Simulation summary

B2GP-PLYP-D3(BJ)//ωB97X-D3(BJ) predicts that the gas-phase dissociative electron attachment e⁻ + BH2(NEtMe) → BH2⁻ + NEtMe (remark: not checked against measurements; a ground state's spin is unsure) has a 0 K thermochemical limit for the reaction of 5.41 eV.
CCSD(T)//ωB97X-D3(BJ) gives the gas-phase dissociative electron attachment e⁻ + ScMe2 → ScMe⁻ + CH3 (remark: not checked against measurements) a 0 K thermochemical limit for the reaction of 1.95 eV.
r2SCAN-D4//ωB97X-D3(BJ) gives the gas-phase ion-pair formation e⁻ + AlMe3(CO) → AlMe3⁻ + CO⁺ + e⁻ (remark: not checked against measurements) a 0 K thermochemical limit for the reaction of 14.15 eV.
r2SCAN-D4//ωB97X-D3(BJ) gives the gas-phase dissociative electron attachment e⁻ + WO2(NH2)2 → WO(NH2)2⁻ + O (remark: not checked against measurements) a 0 K thermochemical limit for the reaction of 7.03 eV.
PBE0-D3(BJ)//ωB97X-D3(BJ) gives the gas-phase dissociative electron attachment e⁻ + HfH(iPr)3 → HfH(iPr)2⁻ + iPr (remark: not checked against measurements) a 0 K thermochemical limit for the reaction of 2.73 eV.
r2SCAN-D4//ωB97X-D3(BJ) gives the gas-phase reaction e + BaO → Ba⁺ + O + 2e (remark: not checked against measurements) a 0 K thermochemical limit for the reaction of 11.14 eV.
CCSD(T)//ωB97X-D3(BJ) predicts that the gas-phase dissociative electron attachment e⁻ + As(OMe)2 → As(OMe)⁻ + OCH3 (remark: not checked against measurements) has a 0 K thermochemical limit for the reaction of 2.19 eV.
B2GP-PLYP-D3(BJ)//ωB97X-D3(BJ) predicts that the gas-phase dissociative electron attachment e⁻ + BH2(NHtBu) → BH2⁻ + NHtBu (remark: not checked against measurements; a ground state's spin is unsure) has a 0 K thermochemical limit for the reaction of 5.64 eV.
B2GP-PLYP-D3(BJ)//ωB97X-D3(BJ) gives the gas-phase dissociative electron attachment e⁻ + 4-ClC6H4NH2 → C6H6N⁻ (SMILES Nc1cc[c]cc1) + Cl (parent molecule: 4-chloroaniline) (remark: not checked against measurements) a 0 K thermochemical limit for the reaction of 3.20 eV.
ωB97M-V//ωB97X-D3(BJ) gives the gas-phase dissociative ionization e⁻ + InBr3(SMe2) → InBr2(SMe2) + Br⁺ + 2 e⁻ (remark: not checked against measurements) a 0 K thermochemical limit for the reaction of 15.08 eV.
r2SCAN-D4//ωB97X-D3(BJ) gives the gas-phase dissociative electron attachment e⁻ + TiFCl2 → TiFCl⁻ + Cl (remark: not checked against measurements; a ground state's spin is unsure) a 0 K thermochemical limit for the reaction of 3.83 eV.
ωB97M-V//ωB97X-D3(BJ) predicts that the gas-phase ion-pair formation e⁻ + HfCl3 → HfCl2⁺ + Cl⁻ + e⁻ (remark: not checked against measurements) has a 0 K thermochemical limit for the reaction of 9.12 eV.